{"formula": "clean Co(0001) surface", "case": "surface Co atom (bonded to H and 9 Co; level with the adsorbate-free surface's top heavy atom; one of 2 alike) beside the adsorbed product of the step NMe2* → MeN=CH2* + H* (earlier: NMe2 is adsorbed alone), coverage = 1.19/nm2", "xc": "PBEsol ΔSCF on r2SCAN+rVV10 geometries", "remark": "its lab check passed, but had no case like this; its calibration, in a metal, may not carry over; the product may have lower forms; about the mean of a spin-split line", "core-level Co 2p3/2 binding energy (from the Fermi level, calibrated to one measured line) [eV]": 778.21}